Compound & Theory & Result \\
\hline
trigonal BaSb$_2$O$_6$(11$\bar{2}$0) with an orthorhombic Ag$_3$Sn(001) overlayer & r2SCAN+rVV10 & smallest cross-interface atomic separation 1.99 Å; interface dipole -0.97 eV \\
Nb(110)–TiSi(110) (FeB structure) interface & r2SCAN+rVV10 & interface spacing 1.51 Å \\